First-principles data

- Co1 Ni1 Si4 (P4/mmm), V_Si^0 defect, 24-atom cell: DFT-LDA density of states within about 0.4 eV of the Fermi level 0.327 states/eV per atom
- N6 Ti1 Zr5 (Pmmm): GGA-PBEsol density of states within about 0.4 eV of the Fermi level 0.348 states/eV per atom
- HfAgGe (I4/mmm): GGA-PBE density of states within about 0.4 eV of the Fermi level 0.271 states/eV per atom
- C3 Ge2 Pb1 (P3m1), V_Ge^0 defect (site 2 of 2), 24-atom cell: r²SCAN density of states within about 0.4 eV of the Fermi level 0.268 states/eV per atom
- Al2 Nb1 Ru4 Ti1 (R-3m), Sn_Al defect, 1 in 8: GGA-PBEsol (remark: doubtful) density of states within about 0.4 eV of the Fermi level 0.377 states/eV per atom
- Ti2NbCN2 (Immm), P substituting for N, 25% P: GGA-PBEsol density of states within about 0.4 eV of the Fermi level 0.327 states/eV per atom
- Pt5InP (P4/mmm), Ag substituting for In, 1 in 4: GGA-PBEsol density of states within about 0.4 eV of the Fermi level 0.310 states/eV per atom
- Ag4 Bi1 Sb1 Sr1 (R3m): GGA-PBEsol density of states within about 0.4 eV of the Fermi level 0.186 states/eV per atom